Simulation summary

With r²SCAN+rVV10, we obtain for rock-salt BaO [Fm-3m] a computed band gap Eg of 2.27 eV. In experiments on it, the band gap is 3.8 eV (cubic, 300 K).
Calculations on FGe2K2Pt4 [R-3m] with r²SCAN yield a V/N of 20.3 Å^3/atom.
With HSE, we obtain for Mo2O11Pa2 [Cmm2] a computed minimum direct energy gap of 4.43 eV.
With r²SCAN, we obtain for Eu2O6TaTi [P4/mmm] a largest local moment of 6.80 Bohr magnetons, a μ_0M_s of 1.27 T, an abs((N_↑ − N_↓)/(N_↑ + N_↓)) at EF of 3 % and an energy advantage of parallel spin alignment over the best alternative arrangement of 6 meV per magnetic atom.
With GGA-PBE, we obtain for CsCuZrTe3 [Cmcm] a density ρ of 5.56 g/cc, a decomposition energy ΔEd (compound minus competing phases) of -25 meV atom⁻¹, an atomisation energy per atom of 3.76 eV atom⁻¹ and a DOS at EF of 0.10 per eV per atom.
Calculations on FeBr2F [C2/c] with r²SCAN+U+rVV10 yield a maximal altermagnetic spin-splitting energy of 0.38 eV, an average altermagnetic (AM) splitting of opposite-spin bands of 0.034 eV and an energy by which the lowest altermagnetic ordering is favored over its best non-AM competitor of 43.6 meV per magnetic atom.
With HSE, we obtain for F6OsRb2 [P-3m1] a computed minimum direct energy gap of 2.33 eV.
Calculations on N4PRe [R-3m] with r²SCAN+rVV10 yield a computed band gap Eg of 1.21 eV.